DFT results

LAK on r2SCAN geometries gives crystalline Si₃Ge (P-4m2) with 2.5×10²⁰ cm⁻³ of B impurities at 0.694% Si-site occupancy (ordered alloy, periodic array of neutral dopants, site beside 4 Si, at the undoped r2SCAN lattice, site symmetry -42m, no spin-orbit coupling) (remark: the same calculation in HSE06 missed its lab check; another form is close in energy, and other methods may prefer it) an optical mass for E ∥ c in the rigid-band model of the undoped crystal at matched hole density of 0.330 m_0 and a rigid-band basal-plane (⊥ c) hole optical mass of the dopant-free host at the same carrier concentration of 0.332 m_0. HSE06 on r2SCAN geometries gives Sb-doped 4H-SiC (P6₃mc, 1.56% of C sites substituted, 7.6×10²⁰ cm⁻³) (periodic array of neutral dopants, site beside 4 Si (hexagonal), at the undoped r2SCAN lattice, site symmetry 3m, no spin-orbit coupling) (remark: this method missed its lab check; another form is close in energy, and other methods may prefer it) an electron optical mass parallel to c for the rigid-band host at equal carrier concentration of 0.559 m_0 and a basal-plane (⊥ c) electron conductivity mass of the pristine host under equivalent rigid-band n-type doping of 0.364 m_0. HSE06 on r2SCAN geometries predicts that Si3Ge (P-4m2) with As on 12.5% of the Ge sites (1.5×10²¹ cm⁻³) (ordered alloy, periodic array of neutral dopants, at the undoped r2SCAN lattice, no spin-orbit coupling) (remark: this method missed its lab check) has an electron optical mass parallel to c for the rigid-band host at equal carrier concentration of 0.470 m_0 and a basal-plane (⊥ c) electron conductivity mass of the pristine host under equivalent rigid-band n-type doping of 0.435 m_0. DFT-r2SCAN predicts that P-substituted Si₃Ge (P-4m2 host, Si-site dopant fraction 4.17%, N_P = 1.5×10²¹ cm⁻³) (ordered alloy, periodic array of neutral dopants, site beside 4 Si, at the undoped r2SCAN lattice, site symmetry -42m, no spin-orbit coupling) (remark: the same calculation in HSE06 missed its lab check; another form is close in energy, and other methods may prefer it) has an electron optical mass parallel to c for the rigid-band host at equal carrier concentration of 0.491 m_0 and a basal-plane (⊥ c) electron conductivity mass of the pristine host under equivalent rigid-band n-type doping of 0.447 m_0. DFT-r2SCAN gives P-doped 4H-SiC (P6₃mc, 1.56% of C sites substituted, 7.6×10²⁰ cm⁻³) (periodic array of neutral dopants, site beside 4 Si (hexagonal), at the undoped r2SCAN lattice, site symmetry 3m, no spin-orbit coupling) (remark: the same calculation in HSE06 missed its lab check; another form is close in energy, and other methods may prefer it) an electron optical mass parallel to c for the rigid-band host at equal carrier concentration of 0.556 m_0 and a basal-plane (⊥ c) electron conductivity mass of the pristine host under equivalent rigid-band n-type doping of 0.375 m_0. TASK on r2SCAN geometries gives Ge-substituted R3m InGaZnO₄ (Ga-site fraction 6.25%, dopant density 7.7×10²⁰ cm⁻³) (crystal with Ga and Zn in separate layers, periodic array of neutral dopants, at the undoped r2SCAN lattice, no spin-orbit coupling) (remark: the same calculation in HSE06 missed its lab check) an electron optical mass parallel to c for the rigid-band host at equal carrier concentration of 0.414 m_0 and a basal-plane (⊥ c) electron conductivity mass of the pristine host under equivalent rigid-band n-type doping of 0.396 m_0. DFT-r2SCAN predicts that 4H-SiC:Bi (P63mc, [Bi] = 1.3×10²¹ cm⁻³, 2.78% of C sites) (periodic array of neutral dopants, site beside 4 Si (hexagonal), at the undoped r2SCAN lattice, site symmetry 3m, no spin-orbit coupling) (remark: the same calculation in HSE06 missed its lab check; another form is close in energy, and other methods may prefer it) has an electron optical mass parallel to c for the rigid-band host at equal carrier concentration of 0.694 m_0 and a basal-plane (⊥ c) electron conductivity mass of the pristine host under equivalent rigid-band n-type doping of 0.376 m_0. HSE06 on r2SCAN+rVV10 geometries gives 2H-WSe2 (P63/mmc) with Nb on 12.5% of the W sites (2.0×10²¹ cm⁻³) (bulk layered crystal, periodic array of neutral dopants, at the undoped r2SCAN+rVV10 lattice, no spin-orbit coupling) (remark: this method missed its lab check) an optical mass for E ∥ c in the rigid-band model of the undoped crystal at matched hole density of 1.50 m_0 and a rigid-band basal-plane (⊥ c) hole optical mass of the dopant-free host at the same carrier concentration of 0.687 m_0. TASK on r2SCAN geometries gives InGaZnO4 (R3m) with Zr on 6.25% of the Zn sites (7.7×10²⁰ cm⁻³) (crystal with Ga and Zn in separate layers, periodic array of neutral dopants, at the undoped r2SCAN lattice, no spin-orbit coupling) (remark: the same calculation in HSE06 missed its lab check) an electron optical mass parallel to c for the rigid-band host at equal carrier concentration of 0.655 m_0 and a basal-plane (⊥ c) electron conductivity mass of the pristine host under equivalent rigid-band n-type doping of 0.456 m_0. TASK on r2SCAN geometries gives heavily lanthanum-doped ZnO (P63mc, 2.78% of the zinc replaced, 1.2×10²¹ dopant atoms/cm³) (periodic array of neutral dopants, at the undoped r2SCAN lattice, no spin-orbit coupling) (remark: the same calculation in HSE06 missed its lab check) an electron optical mass parallel to c for the rigid-band host at equal carrier concentration of 0.447 m_0 and a basal-plane (⊥ c) electron conductivity mass of the pristine host under equivalent rigid-band n-type doping of 0.467 m_0. HSE06 on r2SCAN geometries gives InGaZnO4 (R3m) with Nb on 11.1% of the In sites (1.4×10²¹ cm⁻³) (crystal with Ga and Zn in separate layers, periodic array of neutral dopants, at the undoped r2SCAN lattice, site symmetry m, no spin-orbit coupling) (remark: this method missed its lab check; another form is close in energy, and other methods may prefer it) an electron optical mass parallel to c for the rigid-band host at equal carrier concentration of 0.534 m_0 and a basal-plane (⊥ c) electron conductivity mass of the pristine host under equivalent rigid-band n-type doping of 0.424 m_0. LAK on r2SCAN geometries gives Si₃Ge:Al (P-4m2, 4.17% of Si sites, [Al] = 1.5×10²¹ cm⁻³) (ordered alloy, periodic array of neutral dopants, site beside 2 Si and 2 Ge, at the undoped r2SCAN lattice, site symmetry mm2, no spin-orbit coupling) (remark: the same calculation in HSE06 missed its lab check; another form is close in energy, and other methods may prefer it) an optical mass for E ∥ c in the rigid-band model of the undoped crystal at matched hole density of 0.390 m_0 and a rigid-band basal-plane (⊥ c) hole optical mass of the dopant-free host at the same carrier concentration of 0.388 m_0. HSE06 on r2SCAN geometries gives Si3Ge (P-4m2) with P on 3.12% of the Ge sites (3.8×10²⁰ cm⁻³) (ordered alloy, periodic array of neutral dopants, at the undoped r2SCAN lattice, no spin-orbit coupling) (remark: this method missed its lab check) an electron optical mass parallel to c for the rigid-band host at equal carrier concentration of 0.350 m_0 and a basal-plane (⊥ c) electron conductivity mass of the pristine host under equivalent rigid-band n-type doping of 0.470 m_0. HSE06 on r2SCAN geometries gives heavily titanium-doped ZnO (P63mc, 2.78% of the zinc replaced, 1.2×10²¹ dopant atoms/cm³) (periodic array of neutral dopants, at the undoped r2SCAN lattice, no spin-orbit coupling) (remark: this method missed its lab check) an electron optical mass parallel to c for the rigid-band host at equal carrier concentration of 0.520 m_0 and a basal-plane (⊥ c) electron conductivity mass of the pristine host under equivalent rigid-band n-type doping of 0.540 m_0. LAK on r2SCAN+rVV10 geometries predicts that 2H-WS2 (P63/mmc) with N on 2.08% of the S sites (7.7×10²⁰ cm⁻³) (bulk layered crystal, periodic array of neutral dopants, at the undoped r2SCAN+rVV10 lattice, no spin-orbit coupling) (remark: the same calculation in HSE06 missed its lab check) has an optical mass for E ∥ c in the rigid-band model of the undoped crystal at matched hole density of 0.933 m_0 and a rigid-band basal-plane (⊥ c) hole optical mass of the dopant-free host at the same carrier concentration of 0.716 m_0. r2SCAN on r2SCAN+rVV10 geometries predicts that V-substituted 2H-MoSe₂ (P63/mmc, 2% of Mo replaced, N_V = 3.2×10²⁰ cm⁻³) (bulk layered crystal, periodic array of neutral dopants, at the undoped r2SCAN+rVV10 lattice, no spin-orbit coupling) (remark: the same calculation in HSE06 missed its lab check) has an optical mass for E ∥ c in the rigid-band model of the undoped crystal at matched hole density of 1.24 m_0 and a rigid-band basal-plane (⊥ c) hole optical mass of the dopant-free host at the same carrier concentration of 0.864 m_0.